r²SCAN+rVV10 gives Ag4TiTe4 (I-42m) a heat capacity per unit mass at constant volume and 298 K of 0.219 J/(g K). DFT-r2SCAN predicts that BaSrBi2O6 (P2_1) has a heat capacity per unit mass at constant volume and 298 K of 0.295 J/(g K). r²SCAN+U predicts that Na2FeF5 (C2/c) has a heat capacity per unit mass at constant volume and 298 K of 0.872 J/(g K). r²SCAN+rVV10 predicts that Ca2Bi2Se5 (P-3m1) has a heat capacity per unit mass at constant volume and 298 K of 0.243 J/(g K). DFT-r2SCAN predicts that NbSbO4 (Pna21) has a heat capacity per unit mass at constant volume and 298 K of 0.417 J/(g K). DFT-r2SCAN gives SrMgH4 (Cmc21) a heat capacity per unit mass at constant volume and 298 K of 0.651 J/(g K). DFT-r2SCAN gives Ag2Ga2Se3S (C2) a heat capacity per unit mass at constant volume and 298 K of 0.302 J/(g K). DFT-r2SCAN gives BaNdGaO4 (P2_12_12_1) a heat capacity per unit mass at constant volume and 298 K of 0.347 J/(g K). r²SCAN+rVV10 gives SnHPO3 (Cc) a heat capacity per unit mass at constant volume and 298 K of 0.466 J/(g K). r²SCAN+U predicts that Cs2MnF5 (P4/mmm) has a heat capacity per unit mass at constant volume and 298 K of 0.426 J/(g K). DFT-r2SCAN gives Ga3O3(PO4) (R3m) a heat capacity per unit mass at constant volume and 298 K of 0.531 J/(g K). DFT-r2SCAN gives Na4PbGe2S6 (C2) a heat capacity per unit mass at constant volume and 298 K of 0.472 J/(g K). DFT-r2SCAN predicts that MgBeO2 (Pna21) has a heat capacity per unit mass at constant volume and 298 K of 0.956 J/(g K). DFT-r2SCAN gives wurtz-stannite Li2CdSiS4 a heat capacity per unit mass at constant volume and 298 K of 0.599 J/(g K). DFT-r2SCAN gives Ruddlesden–Popper LiLaTiO4 a heat capacity per unit mass at constant volume and 298 K of 0.525 J/(g K). r²SCAN+U gives BaMn2FeSi2O9 (C2) a heat capacity per unit mass at constant volume and 298 K of 0.534 J/(g K). r²SCAN+U gives BaCo3(P2O7)2 (P2_1/c) a heat capacity per unit mass at constant volume and 298 K of 0.550 J/(g K). DFT-r2SCAN predicts that Ag2SeO3 (P2_1/c) has a heat capacity per unit mass at constant volume and 298 K of 0.367 J/(g K). r²SCAN+rVV10 gives K6IBr5 (C2/m) a heat capacity per unit mass at constant volume and 298 K of 0.386 J/(g K). DFT-r2SCAN gives CaSnO2S (P4mm) a heat capacity per unit mass at constant volume and 298 K of 0.462 J/(g K). DFT-r2SCAN gives Be2GeSiAs4 (I-4) a heat capacity per unit mass at constant volume and 298 K of 0.398 J/(g K). r²SCAN+rVV10 predicts that Lu2MnSe4 (Fd-3m) has a heat capacity per unit mass at constant volume and 298 K of 0.233 J/(g K). DFT-r2SCAN gives Mg2SiO4 (Cmc2_1) a heat capacity per unit mass at constant volume and 298 K of 0.830 J/(g K). r²SCAN+rVV10 predicts that La2(C3H2O6)3·6H2O (R32) has a heat capacity per unit mass at constant volume and 298 K of 0.818 J/(g K). DFT-r2SCAN gives Zn4B2S6O25 (P-3) a heat capacity per unit mass at constant volume and 298 K of 0.649 J/(g K). r²SCAN+U gives ZnCo2F6 (P-31m) a heat capacity per unit mass at constant volume and 298 K of 0.647 J/(g K). r²SCAN+U predicts that ZnNi2F6 (P4_2/mnm) has a heat capacity per unit mass at constant volume and 298 K of 0.639 J/(g K). r²SCAN+rVV10 predicts that Sr4BiNTe (I4mm) has a heat capacity per unit mass at constant volume and 298 K of 0.237 J/(g K). DFT-r2SCAN gives SrHf4(AsO4)6 (R-3) a heat capacity per unit mass at constant volume and 298 K of 0.389 J/(g K). r²SCAN+rVV10 predicts that GeP2S6 (R3) has a heat capacity per unit mass at constant volume and 298 K of 0.580 J/(g K). r²SCAN+rVV10 predicts that Ba3SiS5 (I4/mcm) has a heat capacity per unit mass at constant volume and 298 K of 0.340 J/(g K). r²SCAN+rVV10 predicts that Sr3AsN (Pnma) has a heat capacity per unit mass at constant volume and 298 K of 0.332 J/(g K).